Computed values

formula, symmetry, system, theory, remark, result, experiment
Rb2Mg2BiSb, "P4mm, No. 99", -, rev-vdW-DF2, -, magnetic moment 0.00 μB/atom, -
Si2H6S, "I41md, No. 109", -, r2SCAN+D4, -, formation energy -0.11 eV/atom, -
Cs2CaThO4, "Pnnm, No. 58", -, r2SCAN, -, formation energy -2.80 eV/atom, -
Tl2CuF4, "P21/c, No. 14", -, HSE06, -, theoretical least direct gap 2.87 eV, -
NiCrF6, "Pn-3, No. 201", -, r2SCAN+U, the magnetic order is undecided, magnetic moment 0.00 μB/atom, -
GdPtAs, "P63/mmc, No. 194", -, r2SCAN, -, formation energy -1.36 eV/atom, -
D022 TaGa3, -, -, PBE, -, bulk modulus 127 GPa, -
LaMg2FeNi8, "R-3m, No. 166", -, r2SCAN, -, volume 13.6 Å³/atom, -
KHP2O6, "C2, No. 5", -, r2SCAN, -, formation energy -2.17 eV/atom, -
LaNiAl2, "Pnma, No. 62", -, r2SCAN, -, formation energy -0.47 eV/atom, -
B4O5F2, "Pnma, No. 62", -, r2SCAN, -, magnetic moment 0.00 μB/atom, -
β-osmium tetraphosphide, -, -, r2SCAN+rVV10, -, volume 15.6 Å³/atom, -
chalcopyrite AgFeSe2, -, transition: Néel, PBE+U linear response, -, Curie-Weiss temperature by linear response -871 K; magnon bandwidth by linear response 125 meV; magnon speed by linear response 50.7 km/s, -
iron oxyfluoride (FeOF), "P1, No. 1", -, r2SCAN+U, -, largest atomic moment 3.92 μB; magnetisation 0.00 T; lead of parallel spins over the best other order -185 meV per magnetic atom, "FeOF (tetragonal, P42/mnm): ordered moment = 4.8 μB (for Fe, neutron diffraction)"
RbPt2Te3, R-3m, -, HSE06, -, theoretical band gap 0.99 eV, -
NaAgCl4, "P21/c, No. 14", -, HSEsol, -, theoretical least direct gap 2.15 eV; density 2.94 g/cm³; energy above competing phases 35 meV/atom, -